When interstitial boron near the interface between amorphous Al2O3 and the underlying amorphous InGaZn4O7 (1.2 Å into the amorphous InGaZn4O7 from interface 1, bonded to 3 O at charge +3, bonded to 3 O at charge +1) is calculated with HISS (remark: one site in one model; includes a wider rearrangement of the stack; not converged with the cell's size; its depth differs with its charge; the same calculation in HSE06 missed its lab check), the effective Hubbard correlation energy U of the defect at charge +2 is -3.40 eV.
We ran HSE06 on a near-interfacial C_i defect in the SiO2-on-4H-SiC(11-20) structure (2.5 Å into the amorphous SiO2 from interface 2, bonded to 2 O + 1 Si at charge +2, bonded to 2 O + 1 Si at charge -2) (remark: one site in one model; includes a wider rearrangement of the stack; its rebonding leaves an atom further out short of a bond; this method missed its lab check) and found that its effective Hubbard correlation energy U of the defect at charge -1 is 0.31 eV.